DFT results

A selenium dopant on a tellurium site (SeTe) (site 1 of 3) in trigonal W3MoS5Te3 (P3m1) (1 of 9 replaced) was studied in HSE06, where its theoretical energy gap between occupied and unoccupied states equals 0.051 eV.
A 2D sheet of 16H polytype of cadmium(II) iodide (P6_3mc) (2 ML) was studied in PET-MAD-S 1.6+D3(BJ) (machine-learned potential), where its energy of cleavage equals 0.23 J/m^2.
Within PBEsol, Te substituting for P (site 6 of 6) in InGa2P3 (Pm) (1 in 12) (remark: doubtful) is found to have a substitutional energy of 1.12 eV.
MnFe3Au8Zn4 (Pm-3m) was studied in PBEsol, where its cell volume per atom equals 15.0 Å^3/atom.